Crystal & System & Method & Remark & E_form,min + E_mig (long-range), charge +1 [eV] \\
\hline
H at an interstitial site in low-density amorphous InGaZnO4, ρ = 5.53 g cm⁻³ & sample #1 (168 atoms), Fermi level at the CBM, relative to ½H2 & HISS & a learned potential made the glass; the activation energy is too high, to judge by measurements; the highest saddle's energy is only estimated & 0.71 \\